[r²SCAN] H_i point defect near the interface of a-ZrO2 on a-Al2O3, d = 5.8 Å from interface 2 into a-ZrO2, bonding: 1 O (q = +1), 2 Zr (q = -1) (remark: one site in one model; a metastable level in HSE06; the H stays a proton, with its electrons on the stack's own atoms; the same calculation in HSE06 missed its lab check): transition level above valence band of amorphous ZrO2 (0/-1) = 2.15 eV